compound; space group; method; mean Bader basin volume (Re) [Å³]; mean Bader basin volume (C) [Å³]; mean Bader basin volume (O) [Å³]; mean Bader basin volume (N) [Å³]; mean Bader basin volume (H) [Å³]
C12H6N2O9Re2; P-1; r2SCAN+rVV10; 15.2; 10.0; 19.5; 13.9; 5.6